First-principles data

## amorphous In-Ga-O with In:Ga = 1:2, O atom (neighbours Ga at 1.80 Å (which has 4 O), Ga at 1.92 Å (4 O), In at 2.22 Å (6 O); 3.12 Å from the defect) at an O vacancy (charge 0; the missing O was bonded to 3 Ga; nearest metals Ga at 1.5 Å, Ga at 1.6 Å, Ga at 2.6 Å, In at 3.1 Å and Ga at 3.4 Å)
r²SCAN results
remark: not checked against measurements; a learned potential made the glass; with the core hole its sign may differ
initial-state chemical shift of the O 1s binding energy from its mean in the defect-free film: -0.08 eV
O 1s BE shift (initial state only, same atom, defective minus pristine): -0.54 eV

## amorphous In-Ga-O with In:Ga = 1:1, O atom (neighbours Ga at 1.85 Å (which has 4 O), Ga at 1.88 Å (5 O), In at 2.00 Å (5 O); 2.44 Å from the defect) at interstitial H (charge -1; as H on metal; nearest metals Ga at 1.8 Å, In at 2.1 Å, In at 2.3 Å, In at 3.0 Å and Ga at 3.3 Å)
r²SCAN results
remark: not checked against measurements; a learned potential made the glass; usually not the lowest form at this charge; without the cell's charged background, about 0.2 eV higher per unit of positive charge; with the core hole its sign may differ
initial-state chemical shift of the O 1s binding energy from its mean in the defect-free film: -0.64 eV
O 1s BE shift (initial state only, same atom, defective minus pristine): -0.51 eV